Relaxed structures from a DFT study of P on As's site at the Ga core of the Lomer edge dislocation in GaAs (F-43m)

They can include metastable forms and reference structures, such as a clean host or a free molecule. Learned potentials proposed many of the starting structures, and made any amorphous part.

The defect in the dipole's cell (As279Ga280P), relaxed in r2SCAN:
560
Lattice="19.9079 -20.1493 -2.0116 19.9108 20.1493 1.9971 0 0 16.0337" pbc="T T T"
Ga 19.949 -18.004 -0.008
As 22.043 -16.566 -0.009
As 18.073 -16.512 -0.008
Ga 20.439 -12.25 -0.008
Ga 24.432 -12.285 -0.01
Ga 16.544 -12.141 -0.006
Ga 12.631 -11.978 -0.005
As 26.511 -10.885 -0.01
As 18.531 -10.754 -0.007
As 22.453 -10.813 -0.009
As 10.615 -10.673 -0.004
As 14.637 -10.677 -0.005
Ga 8.631 -6.674 -0.003
Ga 12.593 -6.667 0.001
Ga 16.497 -6.565 -0.006
Ga 20.367 -6.476 -0.008
Ga 24.377 -6.469 -0.01
Ga 28.469 -6.379 -0.011
Ga 32.584 -6.379 -0.012
As 10.608 -5.354 0.002
As 6.738 -5.208 0.009
As 14.504 -5.224 -0.006
As 18.354 -5.037 -0.007
As 22.317 -5.028 -0.008
As 26.357 -4.976 -0.01
As 34.696 -4.976 -0.012
As 30.526 -4.855 -0.012
Ga 11.819 -1.242 0.005
Ga 5.552 -0.818 -0.002
Ga 15.671 -0.822 -0.006
Ga 1.542 -0.743 -0.001
Ga 19.689 -0.743 -0.007
Ga 23.727 -0.699 -0.009
Ga 37.325 -0.698 -0.014
Ga 27.819 -0.621 -0.01
Ga 33.234 -0.621 -0.012
Ga 9.38 -1.28 0.061
As 19.556 -19.405 1.997
Ga 18.291 -15.096 1.997
Ga 22.257 -15.142 1.996
As 20.328 -13.673 1.996
As 24.347 -13.739 1.995
As 16.476 -13.519 1.998
Ga 18.529 -9.361 1.998
Ga 22.454 -9.368 1.995
Ga 26.5 -9.395 1.994
Ga 10.614 -9.331 2
Ga 14.625 -9.331 1.999
As 8.607 -8.015 2.002
As 12.622 -8.015 2
As 16.577 -7.933 1.998
As 20.47 -7.9 1.996
As 24.464 -7.93 1.994
As 28.512 -7.877 1.993
Ga 10.59 -4.006 2
Ga 14.386 -3.868 2
Ga 6.908 -3.821 2.001
Ga 18.157 -3.624 1.997
Ga 22.129 -3.596 1.996
Ga 26.221 -3.52 1.994
Ga 34.835 -3.52 1.992
Ga 30.528 -3.362 1.993
P 8.818 -2.54 2
As 12.439 -2.519 2
As 5.145 -2.212 2.001
As 16.105 -2.214 1.998
As 20.046 -2.149 1.997
As 24.058 -2.118 1.995
As 36.999 -2.118 1.991
As 28.224 -2.024 1.994
As 32.831 -2.024 1.992
Ga 8.177 1.909 2
Ga 13.045 1.91 1.999
Ga 4.052 2.098 2.003
Ga 17.178 2.098 1.997
Ga 21.191 2.145 1.996
Ga 25.129 2.205 1.996
Ga 35.924 2.206 1.99
Ga 28.792 2.682 1.994
Ga 32.259 2.68 1.992
As 10.612 3.105 2
As 6.238 3.468 2.001
As 14.99 3.465 1.998
As 19.097 3.583 1.997
As 23.068 3.636 1.996
As 26.77 3.932 1.994
As 34.282 3.932 1.992
As 30.526 4.277 1.993
Ga 8.601 7.717 2.001
Ga 12.634 7.717 1.999
Ga 16.712 7.865 1.998
Ga 20.705 7.9 1.997
Ga 24.598 8.008 1.995
Ga 28.511 8.171 1.994
As 10.617 9.242 2
As 14.632 9.264 1.999
As 18.69 9.336 1.998
As 22.612 9.397 1.996
As 26.504 9.471 1.995
Ga 24.654 13.597 2.003
Ga 16.768 13.68 1.999
Ga 20.778 13.674 1.998
As 18.827 15.122 1.998
As 22.79 15.114 1.997
Ga 9.381 -1.283 3.938
Ga 19.95 -18.004 4.001
As 22.045 -16.567 4
As 18.074 -16.512 4.001
Ga 20.439 -12.25 4.001
Ga 24.432 -12.286 3.999
Ga 16.544 -12.141 4.003
Ga 12.631 -11.978 4.004
As 26.512 -10.886 3.998
As 18.531 -10.754 4.002
As 22.454 -10.814 3.999
As 10.615 -10.673 4.005
As 14.637 -10.677 4.003
Ga 8.632 -6.673 4.006
Ga 12.593 -6.668 4
Ga 16.497 -6.565 4.003
Ga 20.367 -6.476 4
Ga 24.377 -6.469 3.999
Ga 28.469 -6.379 3.997
Ga 32.584 -6.379 3.996
As 10.609 -5.353 3.998
As 6.738 -5.209 3.993
As 14.503 -5.225 4.005
As 18.354 -5.037 4.001
As 22.317 -5.028 4
As 26.357 -4.976 3.998
As 34.696 -4.976 3.996
As 30.526 -4.855 3.997
Ga 11.817 -1.244 3.995
Ga 5.553 -0.82 4.006
Ga 15.67 -0.822 4.002
Ga 1.542 -0.743 4.008
Ga 19.689 -0.743 4.001
Ga 23.727 -0.699 4
Ga 37.326 -0.698 3.995
Ga 27.819 -0.621 3.998
Ga 33.234 -0.621 3.996
As 7.754 0.511 3.992
As 13.469 0.524 4.001
As 3.676 0.695 4.007
As 17.55 0.693 4
As 21.584 0.744 4
As 25.622 0.817 4
As 35.431 0.817 3.994
As 29.282 1.344 3.998
As 31.769 1.343 3.997
Ga 10.616 4.631 4.003
Ga 6.403 4.908 4.006
Ga 14.831 4.908 4.002
Ga 18.885 5.007 4.001
Ga 22.851 5.053 4.001
Ga 26.68 5.305 3.999
Ga 34.372 5.305 3.996
Ga 30.527 5.578 3.997
As 8.582 6.212 4.005
As 12.651 6.212 4.003
As 16.795 6.41 4.002
As 20.814 6.476 4.001
As 24.666 6.63 3.999
As 28.517 6.837 3.998
As 32.536 6.837 3.997
Ga 10.618 10.746 4.004
Ga 14.644 10.754 4.003
Ga 18.69 10.782 4.002
Ga 22.615 10.791 4
Ga 26.517 10.817 3.999
As 16.68 12.219 4.003
As 24.567 12.218 4
As 12.632 12.273 4.004
As 20.673 12.25 4.001
Ga 23.002 16.524 4
Ga 19.022 16.554 4.002
As 21.108 17.999 4.001
As 19.555 -19.405 6.005
Ga 18.291 -15.096 6.005
Ga 22.258 -15.144 6.004
As 20.329 -13.674 6.004
As 24.349 -13.743 6.001
As 16.476 -13.519 6.007
Ga 18.529 -9.361 6.006
Ga 22.455 -9.368 6.004
Ga 26.501 -9.395 6.002
Ga 10.616 -9.33 6.008
Ga 14.624 -9.329 6.006
As 8.607 -8.015 6.009
As 12.621 -8.011 6.005
As 16.577 -7.933 6.007
As 20.47 -7.901 6.005
As 24.464 -7.93 6.003
As 28.512 -7.877 6.002
Ga 10.612 -4.029 6.008
Ga 6.848 -3.866 6.008
Ga 14.383 -3.86 6.006
Ga 18.159 -3.625 6.005
Ga 22.129 -3.596 6.004
Ga 26.221 -3.52 6.002
Ga 34.832 -3.52 6.001
Ga 30.527 -3.361 6.001
As 8.79 -2.51 5.987
As 12.435 -2.511 6.004
As 5.123 -2.215 6.009
As 16.108 -2.213 6.006
As 20.047 -2.148 6.005
As 24.058 -2.118 6.004
As 36.993 -2.118 5.999
As 28.223 -2.024 6.002
As 32.829 -2.024 6
Ga 8.189 1.893 6.001
Ga 13.047 1.907 6.005
Ga 4.055 2.096 6.011
Ga 17.179 2.097 6.005
Ga 21.191 2.145 6.004
Ga 25.129 2.205 6.004
Ga 35.924 2.206 5.999
Ga 28.793 2.682 6.002
Ga 32.259 2.681 6.001
As 10.616 3.103 6.006
As 6.247 3.457 6.005
As 14.991 3.464 6.006
As 19.097 3.583 6.005
As 23.068 3.636 6.005
As 26.77 3.932 6.003
As 34.282 3.932 6
As 30.526 4.277 6.002
Ga 8.601 7.717 6.009
Ga 12.634 7.716 6.008
Ga 16.711 7.864 6.006
Ga 20.705 7.9 6.005
Ga 24.598 8.008 6.003
Ga 28.512 8.171 6.003
As 10.618 9.242 6.008
As 14.631 9.264 6.007
As 18.69 9.336 6.006
As 22.612 9.397 6.004
As 26.504 9.471 6.003
Ga 24.655 13.596 5.997
Ga 16.768 13.68 6.007
Ga 20.778 13.675 6.005
As 18.827 15.122 6.006
As 22.791 15.114 6.004
Ga 19.95 -18.004 8.01
As 22.044 -16.567 8.008
As 18.073 -16.512 8.009
Ga 20.44 -12.251 8.009
Ga 24.434 -12.289 8.007
Ga 16.544 -12.141 8.011
Ga 12.631 -11.978 8.012
As 26.512 -10.886 8.006
As 18.532 -10.755 8.011
As 22.455 -10.816 8.007
As 10.616 -10.672 8.013
As 14.637 -10.676 8.011
Ga 8.632 -6.674 8.014
Ga 12.596 -6.672 8.012
Ga 16.496 -6.563 8.011
Ga 20.367 -6.476 8.008
Ga 24.377 -6.469 8.007
Ga 28.469 -6.379 8.006
Ga 32.583 -6.379 8.005
As 10.613 -5.359 8.013
As 6.728 -5.222 8.014
As 14.502 -5.222 8.011
As 18.354 -5.037 8.009
As 22.318 -5.028 8.008
As 26.356 -4.976 8.006
As 34.695 -4.976 8.004
As 30.526 -4.855 8.005
Ga 9.397 -1.24 8.002
Ga 11.831 -1.239 8.011
Ga 5.552 -0.825 8.014
Ga 15.677 -0.822 8.01
Ga 1.541 -0.743 8.016
Ga 19.691 -0.743 8.009
Ga 23.728 -0.699 8.008
Ga 37.324 -0.699 8.003
Ga 27.819 -0.621 8.007
Ga 33.233 -0.621 8.005
As 7.749 0.526 8.012
As 13.48 0.528 8.01
As 3.677 0.693 8.015
As 17.554 0.694 8.009
As 21.586 0.744 8.009
As 25.623 0.817 8.009
As 35.43 0.817 8.003
As 29.282 1.344 8.006
As 31.769 1.344 8.005
Ga 10.617 4.63 8.011
Ga 6.406 4.902 8.011
Ga 14.831 4.907 8.01
Ga 18.885 5.007 8.01
Ga 22.851 5.053 8.009
Ga 26.68 5.306 8.007
Ga 34.373 5.305 8.005
Ga 30.527 5.578 8.006
As 8.583 6.211 8.012
As 12.652 6.211 8.011
As 16.795 6.41 8.01
As 20.814 6.476 8.009
As 24.666 6.631 8.008
As 28.517 6.837 8.007
As 32.536 6.837 8.005
Ga 10.618 10.746 8.013
Ga 14.644 10.754 8.012
Ga 18.69 10.782 8.01
Ga 22.617 10.794 8.006
Ga 26.516 10.818 8.007
As 16.68 12.219 8.011
As 24.57 12.224 8.002
As 12.632 12.273 8.012
As 20.674 12.251 8.009
Ga 22.985 16.526 8.009
Ga 19.014 16.554 8.011
As 21.095 18.001 8.009
As 19.555 -19.405 10.014
Ga 18.291 -15.095 10.014
Ga 22.258 -15.143 10.013
As 20.329 -13.674 10.013
As 24.349 -13.742 10.013
As 16.475 -13.518 10.015
Ga 18.529 -9.36 10.014
Ga 22.455 -9.368 10.011
Ga 26.5 -9.395 10.01
Ga 10.616 -9.33 10.017
Ga 14.625 -9.331 10.016
As 8.607 -8.016 10.018
As 12.623 -8.013 10.017
As 16.577 -7.932 10.015
As 20.47 -7.901 10.013
As 24.464 -7.93 10.011
As 28.512 -7.877 10.01
Ga 10.614 -4.027 10.017
Ga 6.847 -3.862 10.018
Ga 14.385 -3.862 10.016
Ga 18.159 -3.625 10.013
Ga 22.13 -3.596 10.012
Ga 26.221 -3.52 10.011
Ga 34.831 -3.52 10.009
Ga 30.526 -3.361 10.01
As 8.791 -2.508 10.018
As 12.438 -2.511 10.017
As 5.121 -2.215 10.019
As 16.11 -2.213 10.014
As 20.048 -2.148 10.014
As 24.058 -2.118 10.012
As 36.993 -2.118 10.007
As 28.224 -2.024 10.011
As 32.829 -2.024 10.009
Ga 8.185 1.907 10.017
Ga 13.05 1.908 10.015
Ga 4.054 2.096 10.02
Ga 17.18 2.098 10.014
Ga 21.192 2.145 10.013
Ga 25.129 2.205 10.013
Ga 35.923 2.206 10.007
Ga 28.793 2.682 10.011
Ga 32.259 2.681 10.009
As 10.616 3.104 10.016
As 6.242 3.463 10.018
As 14.993 3.466 10.015
As 19.098 3.584 10.014
As 23.068 3.637 10.014
As 26.77 3.933 10.011
As 34.282 3.932 10.009
As 30.526 4.278 10.01
Ga 8.601 7.715 10.017
Ga 12.634 7.716 10.016
Ga 16.712 7.864 10.015
Ga 20.705 7.901 10.013
Ga 24.598 8.009 10.012
Ga 28.512 8.172 10.011
As 10.617 9.241 10.017
As 14.631 9.264 10.016
As 18.69 9.336 10.015
As 22.613 9.399 10.011
As 26.504 9.472 10.011
Ga 24.646 13.587 10.011
Ga 16.766 13.68 10.015
Ga 20.776 13.674 10.014
As 18.825 15.122 10.014
As 22.788 15.112 10.013
Ga 19.95 -18.004 12.018
As 22.045 -16.566 12.017
As 18.073 -16.512 12.018
Ga 20.439 -12.25 12.017
Ga 24.432 -12.286 12.016
Ga 16.543 -12.14 12.02
Ga 12.631 -11.977 12.021
As 26.511 -10.885 12.015
As 18.531 -10.754 12.018
As 22.453 -10.814 12.016
As 10.616 -10.672 12.022
As 14.636 -10.675 12.021
Ga 8.632 -6.674 12.022
Ga 12.596 -6.671 12.022
Ga 16.496 -6.563 12.02
Ga 20.367 -6.476 12.017
Ga 24.377 -6.469 12.015
Ga 28.469 -6.379 12.014
Ga 32.583 -6.379 12.013
As 10.613 -5.359 12.022
As 6.728 -5.223 12.022
As 14.501 -5.222 12.021
As 18.354 -5.037 12.018
As 22.317 -5.028 12.017
As 26.356 -4.976 12.015
As 34.695 -4.976 12.013
As 30.526 -4.855 12.014
Ga 9.398 -1.237 12.032
Ga 11.833 -1.239 12.023
Ga 5.552 -0.825 12.024
Ga 15.677 -0.822 12.019
Ga 1.541 -0.743 12.024
Ga 19.691 -0.743 12.018
Ga 23.728 -0.699 12.016
Ga 37.324 -0.698 12.012
Ga 27.819 -0.621 12.015
Ga 33.233 -0.621 12.013
As 7.748 0.527 12.023
As 13.48 0.529 12.02
As 3.677 0.694 12.025
As 17.554 0.694 12.018
As 21.586 0.744 12.017
As 25.623 0.817 12.017
As 35.43 0.817 12.011
As 29.282 1.344 12.015
As 31.769 1.343 12.014
Ga 10.617 4.63 12.021
Ga 6.406 4.903 12.025
Ga 14.831 4.908 12.02
Ga 18.886 5.008 12.018
Ga 22.851 5.054 12.018
Ga 26.68 5.306 12.016
Ga 34.372 5.306 12.013
Ga 30.527 5.578 12.014
As 8.582 6.211 12.022
As 12.652 6.211 12.021
As 16.795 6.411 12.02
As 20.815 6.478 12.018
As 24.665 6.631 12.016
As 28.517 6.838 12.015
As 32.536 6.838 12.014
Ga 10.618 10.746 12.021
Ga 14.643 10.754 12.02
Ga 18.689 10.782 12.019
Ga 22.614 10.79 12.017
Ga 26.516 10.817 12.016
As 16.679 12.219 12.02
As 20.672 12.25 12.018
As 24.565 12.218 12.016
As 12.631 12.273 12.021
Ga 22.983 16.524 12.017
Ga 19.013 16.553 12.019
As 21.094 18.001 12.017
As 19.555 -19.405 14.022
Ga 18.291 -15.096 14.022
Ga 22.257 -15.142 14.021
As 20.328 -13.673 14.021
As 24.347 -13.739 14.019
As 16.476 -13.519 14.023
Ga 18.529 -9.361 14.022
Ga 22.454 -9.368 14.02
Ga 26.5 -9.395 14.019
Ga 10.616 -9.33 14.026
Ga 14.623 -9.329 14.025
As 8.607 -8.016 14.027
As 12.62 -8.009 14.029
As 16.577 -7.933 14.023
As 20.47 -7.9 14.021
As 24.464 -7.93 14.019
As 28.512 -7.876 14.018
Ga 10.611 -4.028 14.027
Ga 6.848 -3.865 14.027
Ga 14.382 -3.86 14.026
Ga 18.158 -3.625 14.022
Ga 22.129 -3.596 14.021
Ga 26.221 -3.52 14.019
Ga 34.832 -3.52 14.017
Ga 30.527 -3.361 14.018
As 8.79 -2.508 14.045
As 12.434 -2.51 14.031
As 5.123 -2.215 14.029
As 16.108 -2.213 14.023
As 20.047 -2.149 14.022
As 24.058 -2.118 14.021
As 36.993 -2.118 14.016
As 28.223 -2.024 14.019
As 32.829 -2.024 14.017
Ga 8.19 1.895 14.032
Ga 13.047 1.908 14.025
Ga 4.055 2.097 14.029
Ga 17.179 2.097 14.022
Ga 21.191 2.145 14.021
Ga 25.129 2.205 14.021
Ga 35.924 2.206 14.015
Ga 28.792 2.682 14.019
Ga 32.259 2.681 14.018
As 10.616 3.103 14.026
As 6.247 3.458 14.031
As 14.991 3.465 14.024
As 19.097 3.584 14.022
As 23.068 3.637 14.022
As 26.77 3.933 14.019
As 34.282 3.932 14.017
As 30.526 4.278 14.018
Ga 8.601 7.717 14.026
Ga 12.634 7.716 14.025
Ga 16.712 7.865 14.024
Ga 20.705 7.901 14.023
Ga 24.598 8.008 14.021
Ga 28.512 8.172 14.02
As 10.617 9.242 14.025
As 14.631 9.264 14.024
As 18.69 9.336 14.024
As 22.613 9.399 14.023
As 26.504 9.472 14.021
Ga 24.646 13.587 14.021
Ga 16.766 13.68 14.024
Ga 20.776 13.674 14.022
As 18.825 15.122 14.023
As 22.788 15.112 14.022
As 7.754 0.513 16.041
As 13.471 0.526 16.029
As 3.675 0.695 16.032
As 17.55 0.693 16.026
As 21.584 0.744 16.025
As 25.622 0.817 16.025
As 35.431 0.817 16.02
As 29.282 1.344 16.023
As 31.769 1.343 16.022
Ga 10.616 4.631 16.03
Ga 6.403 4.908 16.031
Ga 14.831 4.908 16.028
Ga 18.885 5.007 16.027
Ga 22.851 5.053 16.026
Ga 26.68 5.306 16.024
Ga 34.372 5.305 16.021
Ga 30.527 5.577 16.023
As 8.582 6.212 16.03
As 12.651 6.212 16.029
As 16.795 6.411 16.028
As 20.814 6.476 16.027
As 24.665 6.631 16.024
As 28.517 6.837 16.023
As 32.536 6.837 16.022
Ga 10.618 10.746 16.03
Ga 14.644 10.755 16.029
Ga 18.69 10.782 16.028
Ga 22.618 10.794 16.028
Ga 26.516 10.818 16.025
As 16.68 12.22 16.028
As 24.57 12.225 16.031
As 12.632 12.273 16.029
As 20.674 12.251 16.027
Ga 22.984 16.526 16.025
Ga 19.014 16.554 16.027
As 21.095 18.001 16.026
